Calculated properties

gas-phase reaction In(OAc)3 → In(OAc)2 + OAc / r²SCAN-D4//PBE0-D3(BJ) (remark: not checked against measurements) / bond-breaking enthalpy at 298 K 367.8 kJ/mol
gas-phase reaction SiMe3F → SiMe2F + Me / CCSD(T)//PBE0-D3(BJ) / bond-breaking enthalpy at 298 K 396.6 kJ/mol
gas-phase reaction Mo(CO)5(PMe3) → Mo(CO)4(PMe3) + CO / CCSD(T)//PBE0-D3(BJ) / bond-breaking enthalpy at 298 K 163.4 kJ/mol
gas-phase reaction Mo(CO)5(PF3) → Mo(CO)5 + PF3 / ωB97M(2)//PBE0-D3(BJ) (remark: this method missed its lab check) / bond-breaking enthalpy at 298 K 166.6 kJ/mol
gas-phase reaction BMe2(NC4H8) → BMe2 + NC4H8, NC4H8: pyrrolidino / ωB97M(2)//PBE0-D3(BJ) (remark: not checked against measurements) / bond-breaking enthalpy at 298 K 525.4 kJ/mol
gas-phase reaction SiI2 → SiI + I / r²SCAN-D4//PBE0-D3(BJ) / bond-breaking enthalpy at 298 K 270.0 kJ/mol
gas-phase reaction WF3Cl3 → WF2Cl3 + F / ωB97M-V//PBE0-D3(BJ) / bond-breaking enthalpy at 298 K 379.1 kJ/mol / ΔrG (298 K, 1 bar) 335 kJ/mol / ΔrG (500 K, 1 bar) 305 kJ/mol / ΔrG (700 K, 1 bar) 276 kJ/mol
gas-phase reaction Fe(C5Me5)2 → Fe(C5Me5) + C5Me5 / ωB97M-V//PBE0-D3(BJ) (remark: not checked against measurements; the functionals disagree widely) / bond-breaking enthalpy at 298 K 444.0 kJ/mol / ΔrG (298 K, 1 bar) 356 kJ/mol / ΔrG (500 K, 1 bar) 299 kJ/mol / ΔrG (700 K, 1 bar) 244 kJ/mol